RuO4 adsorbed on a full inhibitor layer of 1,3-dimethylimidazol-2-ylidene (bound by IMe → C5H7N2* + ½ H2; 3.4 per nm²), less one molecule per cell, on bare TiN(100) surface (1.78 nm² periodic slab model) was studied in r2SCAN+rVV10 (remark: not checked against measurements; its electronic state is in doubt), where its molecular adsorption energy (negative if bound) equals -7.40 eV.
An O atom (bonded to 1 In and 3 Zn; 3.26 Å from the defect) at an O vacancy holding one H (charge -1; as H on metal; the missing O was bonded to 1 In, 1 Ga and 2 Zn; nearest metals In at 1.7 Å, In at 2.1 Å, Zn at 2.2 Å, Ga at 2.7 Å and Zn at 3.2 Å) in non-crystalline In–Ga–Zn oxide with [In]:[Ga]:[Zn] = 1:1:2 was studied in r²SCAN (remark: such values missed their lab check; a learned potential made the glass; metals trap two of the electrons, and in HSE06 such forms are almost never as stable as charge +1; includes a lasting rearrangement of the glass), where its quadrupole coupling C_Q of ¹⁷O equals -0.95 MHz and its field-gradient asymmetry η equals 0.80.
Within HSE06-D3(BJ), the band of the antisymmetric deformation of CH3 bonded to Si (6 modes per cell) at the reacting site after the step O-H* + SiMe3Cl → O-SiMe3* + HCl on hydroxylated α-Al2O3(0001), with 15.3 bridging OH per nm² (1.4 nm² cell) (remark: such values missed their lab check in r2SCAN+rVV10; the product may have lower forms) is found to have a harmonic wavenumber (intensity-weighted mean) of 1475 cm-1.
near-interface oxygen vacancy in a-Al2O3/a-InGaZn4O7 (d = 3.0 Å from interface 2 into a-Al2O3, local coordination 3 × Al) was studied in HSE (remark: one site in one model; this method missed its lab check), where its isotropic Al-27 hyperfine coupling of the atom with the most spin (charge state +1) equals 395.2 MHz.
Within B2GP-PLYP-D3(BJ)//ωB97X-D3(BJ), the gas-phase dissociative ionization e⁻ + Zn(NH2) → Zn + NH2⁺ + 2 e⁻ (remark: not checked against measurements) is found to have a thermochemical threshold energy at 0 K of 12.11 eV.
Within transition-state theory on r2SCAN+rVV10, the reaction [C4H7O]* + HfCl4 → Cl* + [C4H7O]HfCl3* at a full inhibitor layer of butanal (bound by butanal → C4H7O* + ½ H2; 6.1 per nm²), less one molecule per cell, on bare Co(0001) (1.47 nm² cell, gas at 10 Pa) (remark: not checked against measurements; from a constrained structure, not a true saddle; the reference layer relaxed to a lower form; the top may be a constrained point on the way into the layer; with estimated vibrations) is found to have a Arrhenius activation energy of the reaction from the adsorbed state (250 °C) of 0.59 eV, a log10 of the prefactor of the reaction from the adsorbed state in s⁻¹ (250 °C) of 12.4, a log10 of the rate constant of the reaction from the adsorbed state in s⁻¹ (250 °C) of 6.7, a log10 of the reverse rate constant in s⁻¹ (250 °C) of -0.6 and a log10 of the forward rate per site in s⁻¹, ignoring the reverse reaction (250 °C) of -3.2.
Within r2SCAN ΔSCF on r2SCAN+rVV10 geometries, a Si atom (bonded to 2 H and 2 I, and to O of the surface) of intact adsorbed SiH2I2 on bare a-InGaZnO4 surface (surface coverage 0.86 nm⁻²) (remark: its lab check passed, but had no case like this; one small patch, and a learned potential made the glass; at best metastable, as a reacted form is lower) is found to have a core-level Si 2p3/2 binding energy (from the vacuum level of the adsorbate-free surface, calibrated to one measured line) of 108.11 eV.
Within optB88-vdW//r2SCAN+rVV10, the reaction [C6H17N2Si]* + Ru(EtCp)2 → EtCp* + [C6H17N2Si]Ru(EtCp)* (Ru(EtCp)2 = bis(ethylcyclopentadienyl)ruthenium) at a full inhibitor layer of bis(dimethylamino)dimethylsilane (bound by SiMe2(NMe2)2 → SiC6H17N2* + ½ H2; 1.9 per nm²) on clean ruthenium (0001) surface (1.57 nm² periodic slab model) (remark: not checked against measurements; a structure isn't fully relaxed; from a constrained structure, not a true saddle) is found to have a transition-state energy (relative to the separated reactants) of 3.88 eV and an activation barrier (from the adsorbed state) of 4.79 eV.
Within ωB97X-D3(BJ), the gas-phase ligand exchange Ru(EtCp)(dmpd) + Al(CH3)3 → Ru(EtCp)(CH3) + Al(dmpd)(CH3)2 (dmpd: 2,4-dimethylpentadienyl) is found to have a Ru-C distance (reacting bond in the first reactant) of 2.13 Å, a Ru-C Mayer bond order (reacting bond in the first reactant) of 2.96, a Hirshfeld charge on the Ru in the first reactant of 0.34 e, a Al-C distance (reacting bond in the second reactant) of 1.96 Å, a Al-C Mayer bond order (reacting bond in the second reactant) of 1.05 and a Hirshfeld charge on the Al in the second reactant of 0.59 e.
Within RPBE-D3//r2SCAN+rVV10, SiCl4 on clean Ge(100)-p(2×2) with buckled dimers (not dissociated, surface concentration 0.78E14 cm-2) (remark: the same calculation in r2SCAN+rVV10 missed its lab check; at best metastable, as a reacted form is lower in r2SCAN+rVV10) is found to have an adsorption energy (negative if bound) of -0.41 eV.
Within ωB97M-V//ωB97X-D3(BJ), the Br⁻ + SnBr3⁺ ion-pair channel of gas-phase SnBr4 under electron impact (remark: not checked against measurements) is found to have a thermochemical threshold energy at 0 K of 7.91 eV.
Substitutional boron complexed with substitutional antimony (B_Si–Sb_Si) in diamond cubic Si in Fd-3m, #227 (charge 0, atom: Si with 3 Si at 2.34 to 2.35 Å and 1 Sb at 2.58 Å, 2.6 Å from the defect) was studied in PBEsol ΔSCF on r2SCAN geometries (remark: such values missed their lab check; one k-point can split like atoms by about 0.3 eV; the frozen core may make Si's shifts 10 to 20% too large), where its core-level Si 2p binding-energy shift (relative to the perfect crystal) equals 0.23 eV.
Within r2SCAN-D4//ωB97X-D3(BJ), the gas-phase dissociative ionization e⁻ + CuHF → CuF + H⁺ + 2 e⁻ (remark: not checked against measurements) is found to have a thermochemical threshold energy at 0 K of 15.73 eV.
thermal ALD of RuSi on Ru/Si-terminated CsCl-type RuSi(110) from Ru(Me-amd)2(CO)2, then SiH3CH3 (doses: 10 Pa for 2 s then 100 Pa for 10 s, with 5 s purges, Me-amd: N,N'-dimethylacetamidinate) was studied in a mean-field microkinetic model on RPBE//rev-vdW-DF2 (worse than guessing on published processes) (remark: this model missed its lab check; growth from the precursor alone may be false; the model has no sink for the precursor's carbon, so any that stays limits growth; no growth of RuSi, with solid C favoured; that may be false, as this functional puts deposition too far uphill), where its net Ru growth per cycle (100 °C) equals 0.00 atoms/nm² and its net Si growth per cycle (100 °C) equals 0.00 atoms/nm².
The initial uptake of tetrakis(dimethylamido)hafnium after the inhibitor (dimethylamino)trimethylsilane (100 Pa; a full layer wherever it stays) on bare W(110) versus AlN(0001), with NH2 on three in four of the top Al atoms and NH3 on the rest (precursor partial pressure 10 Pa) was studied in transition-state theory on r2SCAN+rVV10 (no better than guessing on published processes) (remark: this method missed its lab check on sticking probabilities; first steps on ideal surfaces, not a film's selectivity; this approach missed its lab check on selectivity; uptake on W(110) may be too high), where its log10 of the uptake rate on W(110) over that on AlN (150 °C) equals -3.3, its log10 of the uptake rate on W(110) over that on AlN (250 °C) equals -3.2 and its log10 of the uptake rate on W(110) over that on AlN (350 °C) equals -3.0.
Within ωB97M-V/SMD//B3LYP-D4, the first transition state in the aqueous cleavage of the In-P bond of In(OH)2(H2O)-PH2 (a cluster model of InP) by acetic acid (3 further explicit waters, etchant at 1 mol/L, a path on which the metal first binds the new group; at this point: 2 In-O bonds form) is found to have a In-P Wiberg bond order (bond to the leaving group) of 0.89, an intrinsic atomic orbital charge on the central In of 1.36 e and an intrinsic atomic orbital charge on the leaving P of -0.28 e.
Interstitial oxygen (O_i) diffusion in V in Im-3m, #229 was studied in r2SCAN + harmonic transition-state theory (remark: this method missed its lab check on diffusivities; run without spin, though r2SCAN would give the crystal moments), where its log10 of the diffusivity in m²/s (100 °C) equals -24.2, its log10 of the diffusivity in m²/s (400 °C) equals -16.4, its log10 of the diffusivity in m²/s (800 °C) equals -12.8, its activation energy of diffusion (Arrhenius slope at 400 °C) equals 1.30 eV and its log10 of the diffusion prefactor D0 in m²/s (400 °C) equals -6.7.
The reaction Ru(tmm)(CO)3 → Ru(tmm)(CO)2* + CO (Ru(tmm)(CO)3 = tricarbonyl(trimethylenemethane)ruthenium) at a full inhibitor layer of butyltrihydroxysilane (bound by Si(nBu)(OH)3 + H* → SiC4H11O2* + H2O; 2.8 per nm²), less one molecule per cell, on amorphous SiO2 with 4.1×10¹⁴ OH/cm² (1.45 nm² surface unit cell, gas-phase pressure of 10 Pa) was studied in transition-state theory on optB88-vdW//r2SCAN+rVV10 (remark: not checked against measurements; one patch of a glass that a learned potential made; the slab has a lower form; with estimated vibrations), where its log10 of the rate constant of the reaction from the adsorbed state in s⁻¹ (250 °C) equals -4.1.
gaseous PdI was studied in ωB97M-V//PBE0-D3(BJ), where its ground-state spin multiplicity equals 2.
Ti on Hf's site in HfSiO4 in I41/amd was studied in r²SCAN (remark: the spin is unsure), where its unpaired electrons (charge 0) equals 0.0, its unpaired electrons (charge -1) equals 1, its unpaired electrons (charge -2) equals 2, its local moment on the Ti atom (charge -1, in its PAW sphere) equals 0.92 μB and its local moment on the Ti atom (charge -2, in its PAW sphere) equals 1.67 μB.
Within PBE0-D3(BJ), gaseous Hf(NiPr2)4 is found to have a dipole moment of 0.41 D, a HOMO energy of -5.46 eV, a calculated HOMO-LUMO gap of 5.24 eV, a zero-point energy of 2049.7 kJ/mol, a standard entropy at 298 K of 951 J/(mol K) and a harmonic wavenumber of the strongest infrared band of 3055 cm-1.
Within rev-vdW-DF2, interstitial N in the subsurface of Al-terminated θ-CuAl2(001) (9.6 N/nm² adlayer (7 per cell), weakest-bound atom placed in its most stable position at most 2.15 Å beneath the surface, all others adsorbed) (remark: this method missed its lab check on pure metals; the layer reconstructs the surface, and other reconstructions may be lower; a whole plane shifted sideways, so it may depend on the slab's size; metastable, as a structure with another adatom moved lies lower; reference state: metastable, as a structure with another adatom moved lies lower) is found to have an energy relative to N on the surface of -0.55 eV.
Hf-substituted Al0.67Sc0.33N in the rocksalt structure (cation-site occupancy: 6.25% Hf, 2.08% compensating vacancies) (zero external stress, random alloy modelled by one Al28Sc16Hf3N48 SQS) was studied in r2SCAN+rVV10, where its effective coordination number of N equals 5.6 and its mean bond length of N equals 2.108 Å.
Within r2SCAN+rVV10, the band of the scissor of CH2 bonded to C and Si (one mode per cell) at the reacting site after the step N-H* + Si(nPr)Cl3 → N-Si(nPr)Cl2* + HCl on β-Si3N4(0001) with 6.0 NH2 and 6.0 NH per nm² (1.5 nm² cell) (remark: not checked against measurements; the product may have lower forms) is found to have an infrared intensity (per cell, field normal to the surface) of 1.0 km/mol.